{"compound": "orthorhombic TaNb2CN2(010)", "space_group": "Imm2", "system": "8.8 Å thick film", "method": "PBE", "calculated band gap E_g [eV]": 0.0}